Simulation summary

Task: estimate the r2SCAN+rVV10 result for the HfSSe/HfSe2 heterobilayer (HfSSe on top, Se-Hf-S from the bottom) with the top layer slid 7/12 of the long cell diagonal from AbC CbA stacking (sites lettered from the bottom, anions upper-case, strained to a shared lattice, AbC AcB at 1/3) (remark: not checked against measurements).
Answer: E_tot − E_tot(AbC AcB stacking) 8.63 meV per unit cell, interlayer distance between facing atomic planes 3.255 Å and electrostatic potential offset between vacuum plateaus (top minus bottom) 23.6 mV

Q: What does r2SCAN+rVV10 give for a bilayer of ZrSSe (S-Zr-Se from the bottom) on ZrS2 with its upper layer shifted 1/6 of the cell's long diagonal from AbC CbA stacking (sites lettered from the bottom, anions in capitals, strained to a common lattice, AbC AcB is at 1/3) (remark: not checked against measurements)?
A: The E_tot − E_tot(AbC AcB stacking) is 37.14 meV per unit cell, the interlayer distance between facing atomic planes is 3.342 Å and the electrostatic potential offset between vacuum plateaus (top minus bottom) is -44.3 mV.

Q: What does rev-vdW-DF2 give for an anti-aligned van der Waals bilayer of MgI2 with an AbC bottom layer and a CbA top layer (site letters run upward through the stack, cations lowercase and anions uppercase) (remark: not checked against measurements; sensitive to the choice of valence shells)?
A: The E_tot − E_tot(AbC AcB stacking) is 68.65 meV per unit cell and the interlayer distance between facing atomic planes is 4.170 Å.

Q: What does rev-vdW-DF2 give for a bilayer of ZrSSe (Se-Zr-S from the bottom) on HfSe2 in AbC BaC stacking (atomic planes listed from the bottom, A/B/C for anions, layers strained to share one in-plane unit cell) (remark: not checked against measurements; sensitive to the choice of valence shells)?
A: The E_tot − E_tot(AbC AcB stacking) is -0.14 meV per unit cell and the interlayer distance between facing atomic planes is 3.088 Å.

Q: What does rev-vdW-DF2 give for a bilayer of PtSSe (S-Pt-Se from the bottom) on PtS2 in AbC BaC stacking (atomic planes listed from the bottom, A/B/C for anions, layers strained to share one in-plane unit cell) (remark: not checked against measurements; sensitive to the choice of valence shells)?
A: The E_tot − E_tot(AbC AcB stacking) is 2.37 meV per unit cell and the interlayer distance between facing atomic planes is 2.750 Å.

Q: What does r2SCAN+rVV10 give for monolayer SnSSe on monolayer SnS2, Se-Sn-S from the bottom, in AbC CbA stacking (atomic planes listed from the bottom, A/B/C for anions, layers strained to share one in-plane unit cell) (remark: not checked against measurements)?
A: The E_tot − E_tot(AbC AcB stacking) is 75.31 meV per unit cell, the interlayer distance between facing atomic planes is 3.846 Å and the electrostatic potential offset between vacuum plateaus (top minus bottom) is -324.0 mV.

Q: What does rev-vdW-DF2 give for a bilayer of HfSSe (Se-Hf-S from the bottom) on ZrS2 in AbC CbA stacking (sites lettered from the bottom, anions in capitals, strained to a common lattice) (remark: not checked against measurements; sensitive to the choice of valence shells)?
A: The E_tot − E_tot(AbC AcB stacking) is 65.67 meV per unit cell and the interlayer distance between facing atomic planes is 3.539 Å.

Task: estimate the optB86b-vdW result for a bilayer of ZrSSe (Se-Zr-S from the bottom) on SnSe2 midway between AbC AcB and AbC BaC stacking (sites lettered from the bottom, anions in capitals, strained to a common lattice) (remark: not checked against measurements; sensitive to the choice of valence shells).
Answer: E_tot − E_tot(AbC AcB stacking) 8.45 meV per unit cell and interlayer distance between facing atomic planes 3.148 Å

Q: What does rev-vdW-DF2 give for a bilayer of BiTeBr (Br-Bi-Te from the bottom) on BiTeBr (Te-Bi-Br from the bottom) in AbC CbA stacking (site letters run upward through the stack, cations lowercase and anions uppercase) (remark: not checked against measurements; sensitive to the choice of valence shells)?
A: The E_tot − E_tot(AbC AcB stacking) is 78.04 meV per unit cell and the interlayer distance between facing atomic planes is 3.723 Å.

Task: estimate the r2SCAN+rVV10 result for a HfSSe (S-Hf-Se from the bottom) on HfS2 bilayer midway between AbC AcB and AbC BaC stacking (atomic planes listed from the bottom, A/B/C for anions, layers strained to share one in-plane unit cell) (remark: not checked against measurements).
Answer: E_tot − E_tot(AbC AcB stacking) 11.55 meV per unit cell, interlayer distance between facing atomic planes 3.174 Å and electrostatic potential offset between vacuum plateaus (top minus bottom) -34.0 mV

Q: What does DFT-LDA give for a bilayer of HfSSe (S-Hf-Se from the bottom) on SnS2 in AbC BaC stacking (sites lettered from the bottom, anions in capitals, strained to a common lattice) (remark: not checked against measurements)?
A: The E_tot − E_tot(AbC AcB stacking) is -19.93 meV per unit cell, the interlayer distance between facing atomic planes is 2.810 Å, the electrostatic potential offset between vacuum plateaus (top minus bottom) is -34.1 mV, the rigid-layer shear (C) mode frequency is 18.4 cm-1 and the rigid-layer breathing mode frequency is 34.7 cm-1.

Q: What does rev-vdW-DF2 give for an antiparallel bilayer of CdI2-type ZnBr2 in AbC CbA stacking (sites lettered from the bottom, anions in capitals) (remark: not checked against measurements; sensitive to the choice of valence shells)?
A: The E_tot − E_tot(AbC AcB stacking) is 53.19 meV per unit cell and the interlayer distance between facing atomic planes is 3.812 Å.